DFT results

| Crystal | Symmetry | System | Functional | Remark | Result |
|---|---|---|---|---|---|
| pristine W(110) | - | reaction Ta(NMe2)5 → Ta(NMe2)4* + NMe2* (Ta(NMe2)5 = pentakis(dimethylamido)tantalum) at a full inhibitor layer of butanethiol (bound by BuSH → C4H9* + S* + ½ H2; 2.7 per nm²), 1.48 nm² supercell, gas pressure 10 Pa | transition-state theory on r2SCAN+rVV10 | not checked against measurements; a product has no bond to the surface, and might desorb; an unconfirmed saddle; the inhibitors move aside, over an unknown barrier; with estimated vibrations | log kb (base 10, backward reaction, s⁻¹) at 250 °C 1.7 |
| bare monoclinic ZrO2(-111) | - | etch step *ZrF + HF(g) → *ZrF-F + H (on 1 O) (HF splitting its H-F bond; once the site has reacted with 1 HF), 1.33 nm² cell | rev-vdW-DF2//r2SCAN+rVV10 | not checked against measurements | energy of adsorption before the reaction step (negative if bound) -1.08 eV; reaction energy from the separated reactants to the product -1.28 eV |
| amorphous indium gallium zinc oxide with an atomic ratio of In:Ga:Zn = 5:1:3 | - | Zn atom (bonded to 5 O; to 4 O without the defect; 2.87 Å from the defect) at an O vacancy holding one H (charge -1; as H on metal; the missing O was bonded to 1 Ga and 2 Zn; nearest metals In at 1.6 Å, In at 1.8 Å, Zn at 1.9 Å, Zn at 3.5 Å and In at 3.6 Å) | r²SCAN | not checked against measurements; a learned potential made the glass; it may ionize in a larger cell; metals trap two of the electrons, and in HSE06 such forms are almost never as stable as charge +1; without the cell's charged background, about 0.2 eV higher per unit of positive charge; with the core hole its sign may differ | initial-state zinc 1s core-electron binding energy minus its mean value in the film without defects -0.43 eV; Zn 1s binding energy shift without final-state effects, relative to the same atom in the absence of the defect -0.41 eV |
| Ge_Ga-H complex near the a-Al2O3/a-InGaZnO4 interface | - | 2.2 Å into the a-InGaZnO4 from interface 1 | HSE06 | one site in one model; shallow levels aren't counted | charge state stable throughout the band gap of amorphous InGaZnO4 2 e |
| Zr | P63/mmc | Pb on Zr's site at the I2 stacking fault on (0001) | r²SCAN | - | dNN(Pb), site closest to fault plane 3.191 angstrom; nearest-neighbor distance of Pb far from the fault 3.182 angstrom; V_rel (far from the fault) -1.2 Å^3 |
| molybdenum (100) surface, bare before adsorption, with 7.6 × 10¹⁴ N atoms/cm² adsorbed | - | reaction NH3(g) → N(surface) + 3/2 H2(g), periodic surface cell, 0.79 nm² in area | rev-vdW-DF2//r2SCAN+rVV10 | r2SCAN+rVV10 missed its lab check; r2SCAN+rVV10's magnetism here may be an artefact | mean ΔE_rxn from zero up to this coverage -1.26 eV |
| substitutional N on the O site in amorphous In-Ga-O (In:Ga = 1:2) | - | on a threefold-coordinated O site with Ga neighbors at 1.87, 1.88 and 2.04 Å in the pristine host | DD-PBE0 | a learned potential made the glass; not checked against measurements, and a related check on crystals missed; a single hole may be bound too weakly; one site in one model | (1+/0) donor level below the conduction band 1.26 eV; (0/1-) acceptor level below the conduction band 1.28 eV; (1+/0) donor level above the valence band 2.74 eV; (0/1-) acceptor level above the valence band 2.72 eV |
| bare hexagonal La2O3(0001) | - | Cl atom (in Cl3Hf; bonded to Hf, and to 2 La of the surface) of the adsorbed product of the step HfCl4 → HfCl3* + Cl*, coverage 0.83 per nm² | PBEsol ΔSCF on r2SCAN+rVV10 geometries | its lab check passed, but had no case like this; the product may have lower forms; a little less sure, as it converged slowly | EB(Cl 2p3/2) (adsorbate-free surface E_vac = 0, calibrated to one experimental line) 203.21 eV |
| hydrogenated amorphous silicon nitride (SiN:H) with 20% H (modelled as Si44N62H26) | - | reaction Si-N + H2O → Si-OH + H-N of one molecule with one Si-N bond, at one 1.76 Å bond picked as typical, with the attacked Si bonded to 4 N, and the leaving N to 3 Si at angles of 120° and 122° to the bond | r2SCAN+rVV10 | the glass is a bond-switching model | ΔZPE of the pre-reaction complex (vs. free molecule + bare glass) 0.12 eV |
| Si(111), with one F on each top Si atom | - | etch step (*Si)3Si• + CCl4(g) → (*Si)3SiCl + CCl3(g) (the dangling bond taking Cl from CCl4), 1.15 nm² cell | HSE06-D3(BJ)//r2SCAN+rVV10 | not checked against measurements | energy of adsorption before the reaction step (negative if bound) -0.51 eV; reaction energy from the separated reactants to the separated products -1.33 eV; ΔE from separated reactants to adsorbed products, prior to desorption -1.62 eV; desorption energy of the gaseous reaction product 0.29 eV |
| IrOCl⁻ formation by gas-phase elimination of atomic Cl from IrOCl2⁻ | - | - | ωB97M-V//ωB97X-D3(BJ) | not checked against measurements; a ground state's spin is unsure | dissociation energy (T = 0 K) 3.18 eV |
| perovskite SrTiO3:Zr (1 Zr_Ti per 4 f.u.) | - | P1 phase, (111) thin film with -2% in-plane biaxial strain, axes apc ≤ bpc ≤ cpc | LDA | not checked against measurements; for one orientation of the dopants; the cell is polar, so this may be a frozen ferroelectric's response; omits the quantum motion that keeps real SrTiO3 non-polar; includes local shifts around the defects | P_ionic from formal oxidation states 6.1 μC/cm² |